First-principles data

monoclinic HfZrAu4Cu2Zn4 [C2/m] / HSEsol (remark: doubtful: the cell and its end members may not have kept one structure) / energy of mixing from ZrAu2CuZn2 and HfAu2CuZn2 in the P-3m1 structure: 0.337 meV/atom